Computed values

RuF5 + HI → RuF4I + HF (gas-phase protonolysis) / CCSD(T)//ωB97X-D3(BJ) (remark: the same calculation in ωB97M-V missed its lab check on activation energies; its basis overbinds saddles with such heavy atoms, so the barrier is probably too low) / activation enthalpy at 298 K (from separated reactants, quartet path) -62.1 kJ/mol
homogeneous gas reaction in which AlH2(C2H5) and SiH4 swap ligands to yield AlH3 and SiH3CH2CH3 / PBE0-D3(BJ)//ωB97X-D3(BJ) (remark: not checked against measurements) / activation enthalpy at 298 K (from separated reactants, singlet path) 69.5 kJ/mol
the gas-phase insertion SiF4 + SiF2 → SiF3SiF3 / ωB97M-V//ωB97X-D3(BJ) (remark: this method missed its lab check on activation energies) / activation enthalpy at 298 K (from separated reactants, singlet path) 82.9 kJ/mol
WOF4 + CH3SH → WO(CH3S)F3 + HF (gas-phase protonolysis) / PW6B95-D3(BJ)//ωB97X-D3(BJ) (remark: the same calculation in ωB97M-V missed its lab check on activation energies; the saddle lies below the separated products) / activation enthalpy at 298 K (from separated reactants, singlet path) 37.6 kJ/mol